Computed values

Nb3S4 (P6_3/m), Ir_{Nb}, 1 out of 12 / r2SCAN+rVV10 / density of electronic states g(E) within roughly 0.4 eV on either side of the Fermi level: 0.385 states/eV per atom
La2Ni3IrSn4 (P-4m2), neutral Sn vacancy (site 1 of 3), 30-atom cell / r2SCAN+rVV10+SOC / density of electronic states g(E) within roughly 0.4 eV on either side of the Fermi level: 0.697 states/eV per atom
La7Bi3N2 (Cmmm) / HSE06 / density of electronic states g(E) within roughly 0.4 eV on either side of the Fermi level: 0.637 states/eV per atom
MgTiZn2 (P4/mmm), neutral Ti-on-Zn antisite, 32-atom cell / r²SCAN / density of electronic states g(E) within roughly 0.4 eV on either side of the Fermi level: 0.625 states/eV per atom
La8Rh3Co (R-3m), V_{La}× (next to 3 Rh), periodic cell with 24 atoms / r²SCAN / density of electronic states g(E) within roughly 0.4 eV on either side of the Fermi level: 0.884 states/eV per atom
Fe6B2Ge (Immm), Ga_{B} (next to 1 B and 8 Fe), 1 out of 8 / r²SCAN / density of electronic states g(E) within roughly 0.4 eV on either side of the Fermi level: 0.603 states/eV per atom / spin polarisation near the Fermi level: -37.92 % / total magnetization of the cell: 53.45 μ_B / maximum site-projected spin moment: 2.608 μ_B
A15 V3Pd (Pm-3n), Re_{V}, 1 out of 24 / HSE06 / density of electronic states g(E) within roughly 0.4 eV on either side of the Fermi level: 0.808 states/eV per atom
HfPtNi4 (F-43m) / LDA / density of electronic states g(E) within roughly 0.4 eV on either side of the Fermi level: 1.176 states/eV per atom
Ta4CoP (P4/mcc), Te substituting for P, 1 in 4 / HSE06 / density of electronic states g(E) within roughly 0.4 eV on either side of the Fermi level: 0.436 states/eV per atom
Zr2CuGe4 (Cmcm), Si_{Ge} (site 3 of 4), with 6.25% silicon / GGA-PBEsol / density of electronic states g(E) within roughly 0.4 eV on either side of the Fermi level: 0.313 states/eV per atom
NiCoAl5 (P4/mmm) / optB88-vdW / density of electronic states g(E) within roughly 0.4 eV on either side of the Fermi level: 0.344 states/eV per atom
ScZrFeSi2 (C2/m) / HSE12s / density of electronic states g(E) within roughly 0.4 eV on either side of the Fermi level: 0.446 states/eV per atom
Ti2TaMoAl8 (Pmm2) / r²SCAN / density of electronic states g(E) within roughly 0.4 eV on either side of the Fermi level: 0.487 states/eV per atom
Y3RhGa3Si2 (P31m) / vdW-DF3-opt1 / density of electronic states g(E) within roughly 0.4 eV on either side of the Fermi level: 0.330 states/eV per atom
Cd2Sc3Ag (P4/mmm) / rSCAN / density of electronic states g(E) within roughly 0.4 eV on either side of the Fermi level: 0.870 states/eV per atom
NbMo2CrC2 (P3m1) / r2SCAN+SOC (remark: doubtful: the average over energy may be far from the value at the Fermi level itself, and can even change the other way) / density of electronic states g(E) within roughly 0.4 eV on either side of the Fermi level: 0.553 states/eV per atom
Ta2NbWRu2 (Cmmm) / rMS-RPBEl / density of electronic states g(E) within roughly 0.4 eV on either side of the Fermi level: 0.733 states/eV per atom
ordered YIn0.25Ga0.75Al2 (I4/mmm) / r²SCAN / density of electronic states g(E) within roughly 0.4 eV on either side of the Fermi level: 0.319 states/eV per atom / mixing energy relative to YGaAl2 and YInAl2 in the P4/mmm structure: 3.033 meV/atom
SrPdSb(11-20) (P6_3/mmc), 11.2 Å thick layer / r²SCAN / density of electronic states g(E) within roughly 0.4 eV on either side of the Fermi level: 0.771 states/eV per atom
Ta2MnSe4 (P-1), Mo_{Mn}, 1 out of 4 / vdW-DF-cx / density of electronic states g(E) within roughly 0.4 eV on either side of the Fermi level: 0.429 states/eV per atom / spin polarisation near the Fermi level: 1.58 % / total magnetization of the cell: 3.522 μ_B / maximum site-projected spin moment: 4.008 μ_B
FeNi6 (I4/mmm) / BLYP / density of electronic states g(E) within roughly 0.4 eV on either side of the Fermi level: 1.257 states/eV per atom / spin polarisation near the Fermi level: -60.45 % / maximum site-projected spin moment: 2.520 μ_B
ordered TiP0.5Sb0.5 (P6_3/mmc) / MVS / density of electronic states g(E) within roughly 0.4 eV on either side of the Fermi level: 0.430 states/eV per atom
Ni2CuZn5 (I4/mmm) / GGA-PBEsol / density of electronic states g(E) within roughly 0.4 eV on either side of the Fermi level: 0.397 states/eV per atom
TiCoGe2 (P4/nmm), V_{Ti}×, periodic cell with 32 atoms / vdW-DF2 / density of electronic states g(E) within roughly 0.4 eV on either side of the Fermi level: 0.628 states/eV per atom